The initial uptake of SiH2I2 after the inhibitor (dimethylamino)trimethylsilane (100 Pa; a layer with a one-molecule gap in each cell wherever it stays, which leaves SiOCH with none) on Si(100)-(2×1), with one H on each dimer atom versus methylated amorphous SiO2 (a model of SiOCH), with 2.8 Si-CH3 and 1.4 OH per nm² (precursor supplied at 10 Pa) was studied in transition-state theory on optB88-vdW//r2SCAN+rVV10 (no better than guessing on published processes) (remark: r2SCAN+rVV10 missed its lab check on sticking probabilities; first steps on ideal surfaces, not a film's selectivity; one patch of a glass that a learned potential made; the limits are for a further step that takes 1 s or no time; the slab may have a lower form; this approach missed its lab check on selectivity; uptake on H-terminated Si is rough), where its lower bound for the base-10 logarithm of the ratio of uptake rates on H-passivated Si versus SiOCH at 250 °C equals -6.4, its lower bound for the base-10 logarithm of the ratio of uptake rates on H-passivated Si versus SiOCH at 400 °C equals -4.6, its lower bound for the base-10 logarithm of the ratio of uptake rates on H-passivated Si versus SiOCH at 550 °C equals -3.4, its upper limit on the base-10 logarithm of the ratio of precursor uptake rates on hydrogen-passivated silicon versus SiOCH at 250 °C equals -4.4, its upper limit on the base-10 logarithm of the ratio of precursor uptake rates on hydrogen-passivated silicon versus SiOCH at 400 °C equals -3.0 and its upper limit on the base-10 logarithm of the ratio of precursor uptake rates on hydrogen-passivated silicon versus SiOCH at 550 °C equals -2.1.